First-principles data

| crystal | symmetry | functional | result | expt. |
|---|---|---|---|---|
| NbZn$_2$Al | P4/mmm | r²SCAN | calculated density 6.93 g/cm3; decomposition energy (negative if stable) -26 meV/atom; cohesive energy of the solid 3.57 eV/atom; Fermi-level density of states 0.21 per eV per atom | - |
| NiCd$_4$Zn$_3$Sn$_8$Sb$_{16}$ | I-4 | r2SCANh | calculated density 5.76 g/cm3; decomposition energy (negative if stable) 41 meV/atom | - |
| GdIr$_3$B$_2$ | P6/mmm | r²SCAN | calculated density 15.62 g/cm3; decomposition energy (negative if stable) 10 meV/atom; cohesive energy of the solid 7.03 eV/atom; Fermi-level density of states 0.14 per eV per atom | - |
| Sr$_4$CaO$_5$ | R-3m | r2SCAN+rVV10 | calculated density 4.80 g/cm3; decomposition energy (negative if stable) 18 meV/atom; cohesive energy of the solid 5.50 eV/atom | - |
| GdBi | Fm-3m | r²SCAN | calculated density 9.36 g/cm3; decomposition energy (negative if stable) -208 meV/atom; cohesive energy of the solid 4.24 eV/atom; Fermi-level density of states 0.11 per eV per atom | - |
| La$_2$Ni | C2/m | r²SCAN | calculated density 6.60 g/cm3; decomposition energy (negative if stable) 17 meV/atom; cohesive energy of the solid 4.37 eV/atom; Fermi-level density of states 0.91 per eV per atom | - |
| InGaS3 | P61 | r2SCAN+rVV10 | calculated density 3.99 g/cm3; decomposition energy (negative if stable) 6 meV/atom; cohesive energy of the solid 3.76 eV/atom | - |
| Nd$_3$MgIn$_2$ | P-3m1 | r²SCAN | calculated density 6.53 g/cm3; decomposition energy (negative if stable) 17 meV/atom; Fermi-level density of states 0.63 per eV per atom | - |
| Be$_7$Cd$_8$SnGe$_{16}$P$_{32}$ | I-4 | HSEsol | calculated density 4.24 g/cm3; decomposition energy (negative if stable) 74 meV/atom | - |
| Pb15CrTe16 | Im-3m | HSEsol | calculated density 8.25 g/cm3; decomposition energy (negative if stable) 28 meV/atom | - |
| TaV$_2$ | I4/mmm | r²SCAN | calculated density 10.18 g/cm3; decomposition energy (negative if stable) 129 meV/atom; cohesive energy of the solid 5.74 eV/atom; Fermi-level density of states 1.04 per eV per atom | - |
| Pt$_2$Se$_3$ | R-3m | r2SCAN+rVV10 | calculated density 10.29 g/cm3; decomposition energy (negative if stable) 16 meV/atom; cohesive energy of the solid 4.47 eV/atom; Fermi-level density of states 0.24 per eV per atom | - |
| Ag$_2$PdPt$_3$S$_8$ | P2/m | r2SCAN+rVV10 | calculated density 7.22 g/cm3; decomposition energy (negative if stable) 21 meV/atom; cohesive energy of the solid 4.17 eV/atom | - |
| Ca$_3$Ir(CN)$_3$ | P6$_3$/m | r²SCAN | calculated density 4.03 g/cm3; decomposition energy (negative if stable) 14 meV/atom; cohesive energy of the solid 5.81 eV/atom | - |
| Ir$_4$Zn$_3$Si | I4/mmm | r²SCAN | calculated density 15.51 g/cm3; decomposition energy (negative if stable) 3 meV/atom; Fermi-level density of states 0.23 per eV per atom | - |
| Tl$_4$SnI$_6$ | P4/mnc | r2SCAN+rVV10 | calculated density 6.69 g/cm3; decomposition energy (negative if stable) -2 meV/atom; cohesive energy of the solid 2.61 eV/atom | - |
| La3RhO6 | R-3 | r²SCAN | calculated density 6.60 g/cm3; decomposition energy (negative if stable) 61 meV/atom; cohesive energy of the solid 6.40 eV/atom | - |
| Co$_2$PtTe$_6$ | P-31m | PBEsol | calculated density 8.83 g/cm3; decomposition energy (negative if stable) 10 meV/atom; Fermi-level density of states 0.45 per eV per atom | - |
| Zr$_2$TaGe$_2$ | P4/mbm | PBEsol | calculated density 9.43 g/cm3; decomposition energy (negative if stable) 13 meV/atom; Fermi-level density of states 0.39 per eV per atom | - |
| Mn$_2$SiS$_4$ olivine | - | r²SCAN | calculated density 3.21 g/cm3; decomposition energy (negative if stable) -5 meV/atom; cohesive energy of the solid 4.25 eV/atom | Mn2SiS4 (phase not stated): density = 3.157 g/cm³ (single crystal, orthorhombic, X-ray density) |
| Ag$_2$CdSiSe$_2$S$_2$ | C2 | r2SCAN+rVV10 | calculated density 5.12 g/cm3; decomposition energy (negative if stable) 36 meV/atom; cohesive energy of the solid 3.48 eV/atom | - |
| LiSc$_3$O$_4$ | Pm-3m | r²SCAN | calculated density 4.13 g/cm3; decomposition energy (negative if stable) 20 meV/atom; cohesive energy of the solid 6.33 eV/atom; Fermi-level density of states 0.20 per eV per atom | - |
| LuBiO$_3$ | R3c | r²SCAN | calculated density 9.41 g/cm3; decomposition energy (negative if stable) 42 meV/atom; cohesive energy of the solid 5.56 eV/atom | - |
| EuNiIn$_5$ | P4/mmm | r²SCAN | calculated density 8.11 g/cm3; decomposition energy (negative if stable) -5 meV/atom; cohesive energy of the solid 3.07 eV/atom; Fermi-level density of states 0.39 per eV per atom | - |